DFT results

MACE-MPA-0 (machine-learned potential) predicts that ordered Cd0.5Zn0.5CuO2 [P-42m] (remark: doubtful: the cell and its end members may not have kept one structure) has an alloy formation enthalpy from the P-43m parent compounds Cd3ZnO4 and Cu3ZnO4 of 18.17 meV per atom.